The Cr interstitial in wurtzite GaN (in the lowest-lying minimum on its diffusion path) was studied in HSE06 (remark: not checked against measurements), where its relaxation volume (charge +3, Fermi level at the valence band top) equals 12.0 Å³ and its relaxation volume (charge +3, Fermi level at the conduction band bottom) equals 30.3 Å³.